DFT-HSE06 predicts that substitutional Zn on the Sn site complexed with substitutional Sb on the Sn site (Zn$_{Sn}$–Sb$_{Sn}$) in rutile SnO$_{2}$ [P4$_{2}$/mnm] (ground-state structure at each charge state q) (remark: the supercell may bias an open shell's anisotropy; not checked against measurements) has a change in formation energy at a hydrostatic volume change of -1.5% (charge 0) of -21 meV, a change in formation energy at a hydrostatic volume change of +1.5% (charge 0) of 11 meV, a change in formation energy at -2% biaxial strain in the (001) plane (charge 0) of -13 meV, a change in formation energy at +2% biaxial strain in the (001) plane (charge 0) of -41 meV, a change in formation energy at -1% strain under uniaxial stress along [100] in the most favourable orientation (charge 0) of -1 meV and a change in formation energy at +1% strain under uniaxial stress along [100] in the most favourable orientation (charge 0) of -2 meV.
DFT-HSE06 predicts that substitutional Ta on the Zr site complexed with substitutional Ge on the Zr site (Ta$_{Zr}$–Ge$_{Zr}$) in monoclinic ZrO$_{2}$ [P2$_{1}$/c] (ground-state structure at each charge state q) (remark: not checked against measurements) has a change in formation energy at a hydrostatic volume change of -1.5% (charge -1, Fermi level at the valence band top) of 72 meV, a change in formation energy at a hydrostatic volume change of +1.5% (charge -1, Fermi level at the valence band top) of -56 meV, a change in formation energy at -2% biaxial strain in the (001) plane (charge -1, Fermi level at the valence band top) of 168 meV, a change in formation energy at +2% biaxial strain in the (001) plane (charge -1, Fermi level at the valence band top) of -213 meV, a change in formation energy at -1% strain under uniaxial stress along [100] (charge -1, Fermi level at the valence band top) of 62 meV and a change in formation energy at +1% strain under uniaxial stress along [100] (charge -1, Fermi level at the valence band top) of -65 meV.
DFT-HSE06 predicts that N on O's site next to N on O's site in alpha-quartz GeO2 [P3121] (in its lowest form at each charge) (remark: not checked against measurements) has a change in formation energy at a hydrostatic volume change of -1.5% (charge 0) of -74 meV, a change in formation energy at a hydrostatic volume change of +1.5% (charge 0) of 78 meV, a change in formation energy at -2% biaxial strain in the (001) plane (charge 0) of -206 meV, a change in formation energy at +2% biaxial strain in the (001) plane (charge 0) of 221 meV, a change in formation energy at -1% strain under uniaxial stress along [100] in the most favourable orientation (charge 0) of -110 meV and a change in formation energy at +1% strain under uniaxial stress along [100] in the most favourable orientation (charge 0) of -29 meV.
DFT-HSE06 gives substitutional Zn on the Ga site complexed with substitutional Be on the Ga site (Zn$_{Ga}$–Be$_{Ga}$) in beta-Ga$_{2}$O$_{3}$ [C2/m] (ground-state structure at each charge state q) (remark: the supercell may bias an open shell's anisotropy; not checked against measurements) a change in formation energy at a hydrostatic volume change of -1.5% (charge -1, Fermi level at the valence band top) of -57 meV, a change in formation energy at a hydrostatic volume change of +1.5% (charge -1, Fermi level at the valence band top) of 49 meV, a change in formation energy at -2% biaxial strain in the (001) plane (charge -1, Fermi level at the valence band top) of -136 meV, a change in formation energy at +2% biaxial strain in the (001) plane (charge -1, Fermi level at the valence band top) of 3 meV, a change in formation energy at -1% strain under uniaxial stress along [100] (charge -1, Fermi level at the valence band top) of -1 meV and a change in formation energy at +1% strain under uniaxial stress along [100] (charge -1, Fermi level at the valence band top) of -2 meV.
DFT-HSE06 predicts that a vacancy of F next to a vacancy of F in CaF2 [Fm-3m] (in its lowest form at each charge) (remark: the supercell may bias an open shell's anisotropy; not checked against measurements) has a change in formation energy at a hydrostatic volume change of -1.5% (charge +1, Fermi level at the valence band top) of 9 meV, a change in formation energy at a hydrostatic volume change of +1.5% (charge +1, Fermi level at the valence band top) of -14 meV, a change in formation energy at -2% biaxial strain in the (001) plane in the most favourable orientation (charge +1, Fermi level at the valence band top) of 54 meV, a change in formation energy at +2% biaxial strain in the (001) plane in the most favourable orientation (charge +1, Fermi level at the valence band top) of 56 meV, a change in formation energy at -1% strain under uniaxial stress along [110] in the most favourable orientation (charge +1, Fermi level at the valence band top) of 6 meV and a change in formation energy at +1% strain under uniaxial stress along [110] in the most favourable orientation (charge +1, Fermi level at the valence band top) of 6 meV.
DFT-HSE06 gives substitutional Li on the Mg site complexed with substitutional B on the Mg site (Li$_{Mg}$–B$_{Mg}$) in B1 MgO (ground-state structure at each charge state q) (remark: the supercell may bias an open shell's anisotropy; not checked against measurements) a change in formation energy at a hydrostatic volume change of -1.5% (charge -1, Fermi level at the valence band top) of 15 meV, a change in formation energy at a hydrostatic volume change of +1.5% (charge -1, Fermi level at the valence band top) of -24 meV, a change in formation energy at -2% biaxial strain in the (001) plane in the most favourable orientation (charge -1, Fermi level at the valence band top) of -113 meV, a change in formation energy at -1% strain under uniaxial stress along [110] in the most favourable orientation (charge -1, Fermi level at the valence band top) of -80 meV and a change in formation energy at +1% strain under uniaxial stress along [110] in the most favourable orientation (charge -1, Fermi level at the valence band top) of -97 meV.
DFT-HSE06 gives H in an interstitial position complexed with substitutional N on the O site (H$_{i}$–N$_{O}$) in cubic Sc$_{2}$O$_{3}$ [Ia$\bar{3}$] (ground-state structure at each charge state q) (remark: the pair may not be bound; not checked against measurements) a change in formation energy at a hydrostatic volume change of -1.5% (charge -2, Fermi level at the valence band top) of 131 meV, a change in formation energy at a hydrostatic volume change of +1.5% (charge -2, Fermi level at the valence band top) of -130 meV, a change in formation energy at -2% biaxial strain in the (001) plane in the most favourable orientation (charge -2, Fermi level at the valence band top) of 73 meV, a change in formation energy at +2% biaxial strain in the (001) plane in the most favourable orientation (charge -2, Fermi level at the valence band top) of -368 meV, a change in formation energy at -1% strain under uniaxial stress along [110] in the most favourable orientation (charge -2, Fermi level at the valence band top) of -13 meV and a change in formation energy at +1% strain under uniaxial stress along [110] in the most favourable orientation (charge -2, Fermi level at the valence band top) of -91 meV.
DFT-HSE06 predicts that substitutional Ta on the Hf site complexed with substitutional La on the Hf site (Ta$_{Hf}$–La$_{Hf}$) in ordered Hf$_{0.5}$Zr$_{0.5}$O$_{2}$ [Pc] (atomically ordered alloy, global-minimum geometry for each charge state q) (remark: not checked against measurements) has a change in formation energy at a hydrostatic volume change of -1.5% (charge 0) of 215 meV, a change in formation energy at a hydrostatic volume change of +1.5% (charge 0) of -215 meV, a change in formation energy at -2% biaxial strain in the (001) plane (charge 0) of 391 meV, a change in formation energy at +2% biaxial strain in the (001) plane (charge 0) of -415 meV, a change in formation energy at -1% strain under uniaxial stress along [100] (charge 0) of 60 meV and a change in formation energy at +1% strain under uniaxial stress along [100] (charge 0) of -64 meV.